Computed values

Q: What does LDA give for SnIn4(100) (space group P4/nbm, No. 125) (12.9 Å film) (remark: doubtful: it includes the strain energy of another functional's geometry)?
A: The surface energy per unit area is 0.69 J m-2.

Task: estimate the r2SCAN+rVV10 result for the (010) surface of NiTi (space group Pnma) (6.1 Å film).
Answer: surface energy per unit area 2.66 J m-2

Q: What does PBEsol give for orthorhombic lanthanum vanadite(100) (5.5 Å film) (remark: not the ground state)?
A: The surface energy per unit area is 1.23 J m-2.

Q: What does PBEsol give for Co3ZrSc2(110) (space group P4/mmm, No. 123) (8.8 Å film)?
A: The surface energy per unit area is 1.82 J m-2.

Q: What does r2SCAN+SOC give for Zn2BeMgTe4(11-20) (space group P3m1, No. 156) (8.5 Å film) (remark: doubtful: it includes the strain energy of another functional's geometry)?
A: The surface energy per unit area is 0.25 J m-2.

Task: estimate the r2SCAN+SOC result for Mo3V2Nb4(11-20) (space group P-3m1, No. 164) (9.0 Å film).
Answer: surface energy per unit area 2.56 J m-2

Task: estimate the PBEsol result for AuScY2(100) (space group Imm2, No. 44) (10.7 Å film).
Answer: surface energy per unit area 1.30 J m-2

Task: estimate the optB88-vdW result for RuLa2Si(11-20) (space group R3m, No. 160) (4.2 Å film) (remark: doubtful: it includes the strain energy of another functional's geometry).
Answer: surface energy per unit area 1.03 J m-2

Q: What does HSEsol give for uranium trisilicide(311) (space group Pm-3m, No. 221) (12.0 Å film) (remark: doubtful: it includes the strain energy of another functional's geometry)?
A: The surface energy per unit area is 2.05 J m-2.

Q: What does r2SCAN give for Li2NaSb(110) (space group Fm-3m, No. 225) (21.5 Å film)?
A: The surface energy per unit area is 0.55 J m-2.

Q: What does PET-OMAD-S (machine-learned potential) give for the (110) surface of AgSnBi (space group I4mm) (11.9 Å film)?
A: The surface energy per unit area is 0.42 J m-2.

Task: estimate the PET-OMAD-S (machine-learned potential) result for the (001) surface of CaMgPd (space group Pnma) (12.6 Å film).
Answer: surface energy per unit area 0.85 J m-2

Q: What does MEAM (force field) give for Co3Fe2(10-11) (space group R-3m, No. 166) (8.5 Å film) (remark: not the ground state)?
A: The surface energy per unit area is 2.25 J m-2.

Q: What does HISS give for the (11-20) surface of BaMgAsH (space group P3m1) (4.5 Å film) (remark: doubtful: it includes the strain energy of another functional's geometry)?
A: The surface energy per unit area is 0.72 J m-2.

Task: estimate the r2SCAN result for Ag2Ti(10-11) (space group P6/mmm, No. 191) (6.7 Å film).
Answer: surface energy per unit area 1.30 J m-2

Task: estimate the PET-OMat-S (machine-learned potential) result for PdLa2As(001) (space group Cmcm, No. 63) (8.7 Å film).
Answer: surface energy per unit area 0.95 J m-2